Compound  Symmetry  Functional  ΔE<sub>f</sub> [eV/atom]  experimental value
Cs18Br19  P2/m  DFT-r2SCAN  -1.96  -
Li2MgCl4  P4122  r²SCAN+rVV10  -2.17  -
FeB-type YNi  -  DFT-r2SCAN  -0.37  -
FeGaAlSe4  P3m1  DFT-r2SCAN  -0.69  -
marcasite-type NiSb<sub>2</sub>  -  DFT-r2SCAN  -0.19  formation enthalpy -74.1 kJ/mol (ε)
CsTh<sub>6</sub>Al<sub>7</sub>Ge<sub>2</sub>Si<sub>9</sub>  P-6m2  DFT-r2SCAN  -0.49  -
Na8Li2H(CH3)(CN2)4  P-1  r²SCAN+rVV10  -0.50  -
ZrTe3  P21/m  r²SCAN+rVV10  -0.83  -
CsK<sub>3</sub>Lu<sub>4</sub>Hf<sub>4</sub>O<sub>16</sub>  P-1  DFT-r2SCAN  -3.30  -
La3ScO  Pm-3m  r²SCAN+rVV10  -1.25  -
Y<sub>2</sub>C electride  -  DFT-r2SCAN  -0.42  -
rhombohedral Ti3KC2O2  R-3m, #166  DFT-r2SCAN  -1.84  -
MgZnF<sub>4</sub>  Cmmm  DFT-r2SCAN  -3.21  -
AuVO<sub>3</sub>  Cmcm  DFT-r2SCAN  -1.73  -
Li<sub>2</sub>Mg<sub>2</sub>W<sub>2</sub>O<sub>9</sub>  P-3c1  DFT-r2SCAN  -2.58  -
CaAcAlHfO<sub>6</sub>  P2<sub>1</sub>  DFT-r2SCAN  -3.60  -